Calculated properties

| formula | space group | system | functional | remark | result |
|---|---|---|---|---|---|
| α-cristobalite SiO2(101) with 4.9 single silanols per nm² | - | band of the C-H stretch of CH bonded to two C and O (3 modes per cell) at the reacting site after the step O-H* + Hf(OiPr)4 → O-Hf(OiPr)3* + iPrOH, 1.6 nm² cell | r2SCAN+rVV10 | such values missed their lab check in r2SCAN+rVV10; the product may have lower forms | ω_harm (intensity-weighted mean) 2973 cm^-1; anharmonicity-corrected wavenumber (Morse model) 2837 cm^-1; harmonic vibrational frequency upon H-to-D isotopic substitution 2188 cm^-1 |
| Ti_Si–H complex near the interface of HfO2/SiO2 on Si0.75Ge0.25(001) strained to Si | - | Si0.75Ge0.25 side, 3.2 Å from interface 1, i.e. the upper (001) face of Si0.75Ge0.25 meeting SiO2 | hybrid DFT (HSE06) | one site in one model; not checked against measurements | binding energy E_b referenced to an isolated H atom, positive for a bound state, with the defect charge unchanged at -1 2.22 eV; binding energy relative to an isolated H atom with the Fermi level at midgap of Si0.75Ge0.25 (positive = bound) 2.20 eV; E_bind(H) (isolated-atom reference, exothermic positive, E_F = E_CBM of Si0.75Ge0.25) 2.22 eV |
| ring opening of adsorbed cyclo[C(CH3)N(CH3)SiHN(CH3)] to SiHN(C(CH3)(NCH3))(CH3)* on Co(0001) | - | - | r2SCAN+rVV10//rev-vdW-DF2 | not checked against measurements | ΔE_rxn (species adsorbed separately) -0.18 eV |
| HfO4Zr | Pc | O self-interstitial, μ_tot(q = +2) = 0 μB, μ_tot(q = +1) = 1 μB, q = +2 in a metastable atomic configuration | DD-r2SCAN + one-dimensional multiphonon theory with HSE06 coupling | one charge is never the lowest (negative U); one vibration describes it poorly; the host also self-traps holes; such values missed their lab check badly, and real capture can be far faster | hole trapping cross-section at room temperature, direct multiphonon mechanism, trap charge +1 before capture 5.6e-23 cm² |
| β-Ga2O3 | C2/m | Be on Ga's site next to Sn on Ga's site, charge +1, spin 1/2, on the Ga site with 4 O at a mean 1.84 Å and the Ga site with 6 O at a mean 2.00 Å, about Cs symmetry | PBEsol on HSE06 geometries | - | total spin population on the Be atoms -0.01 electrons; total spin population on the Ga atoms -0.01 electrons; total spin population on the O atoms 1.02 electrons; total spin population on the Sn atoms 0.00 electrons |
| amorphous In-Ga-Zn oxide (In:Ga:Zn = 1:2:1) | - | O atom (bonded to 1 In, 1 Ga and 1 Zn; 3.15 Å from the defect) at an O vacancy holding one H (charge +1; as H on metal; the missing O was bonded to 1 In and 2 Ga; nearest metals Ga at 1.7 Å, In at 2.7 Å, Ga at 2.9 Å, Ga at 3.0 Å and Zn at 3.1 Å) | DFT (r2SCAN) | not checked against measurements; a learned potential made the glass; without the cell's charged background, about 0.2 eV higher per unit of positive charge; with the core hole its sign may differ | initial-state contribution to the O 1s binding energy shift from the average over O atoms in the defect-free film -0.03 eV; O 1s BE shift (initial state only, same atom, defective minus pristine) 0.08 eV |
| gas-phase ligand-exchange reaction SiH2I2 + BBr3 → SiHBrI2 + BHBr2 | - | - | transition-state theory with Eckart tunneling on ωB97M-V//ωB97X-D3(BJ) | not checked against measurements | log10 of the per-collision reaction probability at 100 °C in the high-pressure limit -17.1; log10 of the per-collision reaction probability at 200 °C in the high-pressure limit -14.8; log10 of the per-collision reaction probability at 300 °C in the high-pressure limit -13.3; log10 of the per-collision reaction probability at 400 °C in the high-pressure limit -12.2 |
| AlGaSb2 | P-4m2 | Co replacing Al, atomically ordered alloy | hybrid DFT (HSE06) | this method missed its lab check | highest thermodynamically stable charge state 0.00 e; lowest stable charge state q -1 e |
| reaction Al(acac)I* → AlI* + acac* on Al-terminated Ni2Al3(10-11) | - | acac: acetylacetonate | harmonic transition-state theory on r2SCAN+rVV10//rev-vdW-DF2 | the same calculation in rev-vdW-DF2 missed its lab check on barriers | log10 of the forward rate constant in s⁻¹ at 200 °C 0.7; log10 of the forward rate constant in s⁻¹ at 300 °C 3.0; log10 of the forward rate constant in s⁻¹ at 400 °C 4.7; common logarithm of the rate constant of the back reaction in s⁻¹ per site, at 300 °C and unit coverages 4.3 |
| Co(acac)2/purge/SiCl4/purge/H2/purge thermal ALD cycle for CoSi2 on CoSi2(110) (Co/Si termination) | - | doses: 10 Pa for 2 s then 100 Pa for 10 s then 100 Pa for 10 s, with 5 s purges, acac: acetylacetonate | a mean-field microkinetic model on r2SCAN+rVV10//rev-vdW-DF2 (worse than guessing on published processes) | this model missed its lab check; the model has no sink for the precursor's carbon, so any that stays limits growth; some by-products' volatility is assumed; the precursor may be bound too weakly, as this method favours another spin; saturation is unsure, as dense layers rebuild the surface; no growth of CoSi2, with solid SiO2 favoured; that may be false, as this functional puts deposition too far uphill | net Co deposition per ALD cycle at 100 °C 0.00 atoms/nm²; net Si deposition per ALD cycle at 100 °C 0.00 atoms/nm²; net Co deposition per ALD cycle at 200 °C 0.00 atoms/nm²; net Si deposition per ALD cycle at 200 °C 0.00 atoms/nm²; net Co deposition per ALD cycle at 400 °C 0.00 atoms/nm²; net Si deposition per ALD cycle at 400 °C 0.0071 atoms/nm² |
| Al(CH3)3(ads) on Rh(100) | - | - | optB88-vdW//rev-vdW-DF2 | the same calculation in rev-vdW-DF2 missed its lab check on binding energies | harmonic-oscillator adsorption free energy at 10 Pa, 200 °C -0.72 eV; harmonic-oscillator adsorption free energy at 10 Pa, 300 °C -0.42 eV; harmonic-oscillator adsorption free energy at 10 Pa, 400 °C -0.12 eV |
| MgCp2 + clean Cu(100) adsorption system | - | coverage 0.99 per nm², reacted: split into MgC5H5 (on Cu) and C5H5 (on Cu), 5 Mg-C bonds opened | rev-vdW-DF2 | the same calculation in r2SCAN+rVV10 missed its lab check; other products may be lower | ΔE_ads, reactive, from the gas phase (exothermic < 0) -1.79 eV |
| β-N4Si3 | - | S replacing N, N site at Wyckoff position 2c (3-fold axis), q = -1 | DFT (PBEsol) | its small supercell probably lowers the symmetry | on-site force constant of S along the softest direction 7.3 eV/Å²; intermediate principal value of the onsite force-constant tensor Φ_ii of the sulfur atom 21.3 eV/Å²; largest eigenvalue of the on-site force-constant matrix of S 26.2 eV/Å² |
| gaseous MoCl2I2 | - | - | PBE0-D3(BJ)//ωB97X-D3(BJ) | the singlet is spin-contaminated, so the true gap may be twice this | singlet–triplet gap (E_S − E_T) 34.0 kJ/mol |
| a free-standing (111) film of 6 cation layers cut from polar orthorhombic (Pca21) ZrO2 | - | polar axis c, with 1 × (OH⁻ added on the positive face and H⁺ added on the negative face) per 46 Å² cell | PBEsol on r2SCAN+rVV10 geometries | not checked against measurements; sensitive to the arrangement of H | E_vac(P+ face) − E_vac(P− face) 0.41 eV |
| CHCHCCHC adsorbed on tetragonal MoSi2(110) with mixed Mo/Si termination | - | - | RPBE//rev-vdW-DF2 | the same calculation in rev-vdW-DF2 missed its lab check | reaction energy of formation from gaseous CH4 and gaseous H2 7.10 eV |
| stibnite (S3Sb2) | - | Si replacing S, Wyckoff 4c, CN = 3 (Sb), d_avg = 2.75 Å | hybrid DFT (HSE06) | - | transition level (4+/0) above E_v 1.24 eV; transition level (4+/0) below E_c 0.60 eV; transition level (0/2-) above E_v 1.29 eV; transition level (0/2-) below E_c 0.54 eV |
| Ni2Si | Pnma | Na solute, element-rich limits at μ_i = μ_i(pure element) or where a vacancy formation energy reaches zero, other compounds neglected | PBEsol on r2SCAN geometries | the same calculation in r2SCAN missed its lab check | equilibrium E_a for Ni-vacancy-assisted diffusion from the ground-state site, Ni-rich 3.90 eV; Q (V_Ni mechanism, equilibrium, Si-rich, from the most stable site) 1.58 eV |
| lone Cl atom on free-standing 2D h-BN with a 6-atom ring vacancy, the pore rim of 6 atoms each carrying one H | - | - | r2SCAN+rVV10 | - | ZPE correction to E_a for passing through the sheet, from the adsorbed configuration -0.02 eV |
| dissociation of adsorbed CH3OH into adsorbed CH3O and H on (CH3)3CN-precovered Mo(110) (2.9 (CH3)3CN per nm²) | - | in-plane cell area 1.75 nm² | harmonic transition-state theory on optB88-vdW//rev-vdW-DF2 | the same calculation in rev-vdW-DF2 missed its lab check on clean surfaces' barriers; any barrier to entering the layer is left out | log10 of the reactive sticking coefficient at 300 °C, neglecting site blocking by the layer -0.4 |
| gas-phase dissociation NbHEt4 → NbHEt3 + C2H5 | - | - | B2GP-PLYP-D3(BJ)//ωB97X-D3(BJ) | not checked against measurements | D_0 1.99 eV |
| the gas-phase dissociation FeCpMe(CO)2⁺ → FeCpMe(CO)⁺ + CO | - | - | ωB97M-V//ωB97X-D3(BJ) | not checked against measurements; a ground state's spin is unsure | energy of dissociation at 0 K 1.03 eV |
| unpassivated MgO(100) surface | - | ligand transfer O* + PF5 → O-PF4* + F*, which hands F to a top Mg atom (originally bonded to 5 O), surface area of 1.41 nm² per cell | HSE06-D3(BJ)//r2SCAN+rVV10 | not checked against measurements; includes a rearrangement of the surface | reaction energy ΔE_r from the isolated reactants to the product -0.66 eV |
| 4H-CSi | P63mc | P replacing Si adjacent to O in an interstitial position, 4H polytype, charge -1, Cs symmetry, local vibrational mode: the 2nd highest of 5, mostly of atoms other than the defect's O and P, in a phonon gap | HSE06 at r2SCAN's lattice | its lab check passed, but had no case like this | harmonic vibrational frequency 689 cm^-1 |